First-principles data

Task: estimate the rev-vdW-DF2 result for 4-layer WS2 with AbA BcB CbC BaB stacking (stacking listed bottom to top, anions in uppercase) (remark: not checked against measurements).
Answer: interplanar spacing across the van der Waals gap between layers 1 and 2 from the bottom 3.051 Å, interplanar spacing across the van der Waals gap between layers 2 and 3 from the bottom 3.055 Å and interplanar spacing across the van der Waals gap between layers 3 and 4 from the bottom 3.052 Å